DFT results

Q: What does ωB97M-V//r2SCAN+rVV10 give for the reaction O-H* + Mn(iPr-amd)2 → O-Mn(iPr-amd)* + HiPr-amd (first ligand exchange; iPr-amd = N,N'-diisopropylacetamidinato) on hydroxylated monoclinic HfO2(-111) with 2.3×10¹⁴ cm⁻² terminal and 2.3×10¹⁴ cm⁻² bridging OH groups (1.31 nm² supercell) (remark: not checked against measurements)?
A: The adsorption energy before reaction (negative if bound) is -2.39 eV, the reaction energy (from the separated reactants to the separated products) is -1.14 eV, the reaction energy (from the separated reactants to the separated products, at the best site found) is -1.44 eV, the reaction energy (from the separated reactants to the adsorbed products, before desorption) is -2.21 eV and the desorption energy of the gaseous product is 1.07 eV.

Task: estimate the r2SCAN on HSE06 geometries result for Ru on Ti's site in tetragonal SrTiO3 (I4/mcm) (charge +2, spin 1, about C1 symmetry, nucleus: O with 1 Ti at 1.96 Å, 1 Ru at 1.97 Å and 2 Sr at 2.72 to 2.76 Å, 1.97 Å from the atom with the most spin) (remark: some of the distortion may be the host's own; in a test radical the isotropic part was over 25% off the all-electron value).
Answer: isotropic ¹⁷O hyperfine coupling a -3.93 MHz and axial ¹⁷O hyperfine coupling b (A∥ = a + 2b) 3.51 MHz

Q: What does rev-vdW-DF2 give for Ru(Me-amd)2(CO) adsorbed on Al/Ru-terminated RuAl(110) (Me-amd: N,N'-dimethylacetamidinate) (remark: this method missed its lab check)?
A: The formation energy (against Ru(s), CH4(g), NH3(g), H2O(g) and H2(g)) is 7.66 eV.

Task: estimate the r2SCAN ΔSCF on r2SCAN+rVV10 geometries result for a C atom (in C2H6N; bonded to 3 H and N; one of 2 alike) of reacted Hf(NMe2)4 (split into C6H18HfN3 (on O and Ti) and C2H6N (on Ti)) on bare (110) surface of rutile TiO2 (0.87 nm⁻² coverage) (remark: not checked against measurements; other products may be lower).
Answer: core-level C 1s binding-energy shift (relative to C bonded to 3 H and N in gaseous Hf(NMe2)4, a mean over 8 such atoms) 0.27 eV, initial-state part of the C 1s shift (relative to C bonded to 3 H and N in gaseous Hf(NMe2)4, a mean over 8 such atoms) 1.58 eV and final-state (screening) part of the C 1s shift (relative to C bonded to 3 H and N in gaseous Hf(NMe2)4, a mean over 8 such atoms) -1.31 eV

Q: What does DFT-r2SCAN give for Cd migration by the interstitial mechanism in Ta4N5 (I4/m)?
A: The Bader charge of Cd (at the transition state) is 1.14 e, the magnetic moment of Cd (at the transition state) is 0 μB, the relaxation volume (at the transition state) is 19.6 Å³ and the shortest Cd-N distance (at the transition state) is 2.18 Å.

Q: What does optB86b-vdW on r2SCAN geometries give for vacancy-mediated migration of antimony in TaN (P-6m2, #187) (substituting for Ta, as a complex with a vacant Ta site) (remark: not checked against measurements; activation energies built on it missed their lab check)?
A: The migration barrier (within the (001) plane) is 3.75 eV, the upper bound on the migration barrier (in all three dimensions) is 4.17 eV and the top of the highest hop in which the guest moves (above the lowest guest-vacancy pair) is 1.67 eV.

Task: estimate the transition-state theory on RPBE//r2SCAN+rVV10 result for the reaction O-H* + AlMe3 → O-AlMe2* + CH4 (first ligand exchange) on Si0.5Ge0.5(100), with OH on each dimer's Si and H on its Ge, on alternate sides of the row (1.22 nm² supercell) (remark: r2SCAN+rVV10 missed its lab check on barriers; one random arrangement of the alloy).
Answer: log10 of the rate of crossing the barrier in s⁻¹ (from the gas at 1 Torr, per free site, 400 °C) -3.1 and log10 of the rate constant of crossing the barrier in s⁻¹ (from the adsorbed state, 100 °C) 8.0

Task: estimate the optB86b-vdW on r2SCAN geometries result for platinum substituting for aluminum in RhAl (Pm-3m, #221) (remark: not checked against measurements).
Answer: solution energy (against bulk Pt and bulk Al) 2.11 eV